hydroxylated monoclinic HfO<sub>2</sub>(-111), with 2.3 terminal OH and 2.3 bridging OH per nm², reaction O-H* + SiH2Me2 → O-SiHMe2* + H2 (first ligand exchange), simulation cell of area 1.31 nm² | HSE06-D3(BJ)//r2SCAN+rVV10 (remark: other bonds change too) | calculated gap of the thin slab with its surface states (at the transition state): 5.37 eV | calculated gap of the thin slab with its surface states (after the step, with any gaseous product gone): 5.71 eV | highest occupied level of the slab (after the step, with any gaseous product gone, relative to vacuum): -7.01 eV | lowest unoccupied level of the slab (after the step, with any gaseous product gone, relative to vacuum): -1.30 eV
α-cristobalite SiO2(101) with 4.9 F per nm², ligand transfer F* + TiBr4 → Br* + TiFBr3, which hands Br to a top Si atom (originally bonded to 3 O and 1 F), 1.63 nm² cell | r2SCAN+rVV10 | Bader charge of the reacting Si atom at the transition state: 3.26 e | Bader charge of the reacting F atom at the transition state: -0.77 e | Bader charge of the reacting Ti atom at the transition state: 1.98 e | Bader charge of the reacting Br atom at the transition state: -0.63 e
amorphous indium gallium zinc oxide with an atomic ratio of In:Ga:Zn = 1:4:1, O atom (bonded to 3 Ga; to 1 In and 2 Ga without the defect; 2.40 Å from the defect) at an O vacancy holding two H (charge 0; as two H on metals; the missing O was bonded to 1 In, 1 Ga and 1 Zn; nearest metals Ga at 1.7 Å, Zn at 2.1 Å, In at 2.3 Å, Ga at 3.3 Å and Ga at 3.7 Å) | r2SCAN (remark: such values missed their lab check; a learned potential made the glass) | quadrupole coupling C_Q of ¹⁷O: 7.07 MHz | field-gradient asymmetry η: 0.11
AlN, titanium–hydrogen defect pair (Ti<sub>Al</sub>–H<sub>i</sub>), spin-polarized, total moment 1 μB at charge state +1 and 0 μB at charge state 0, not the lowest-energy structure but a metastable one at charge state +1 | HISS (remark: one charge is never the lowest (negative U)) | mass-weighted displacement ΔQ between the charge states (+1/0): 1.32 amu^½ Å | largest displacement of an atom between the charge states (+1/0): 0.27 Å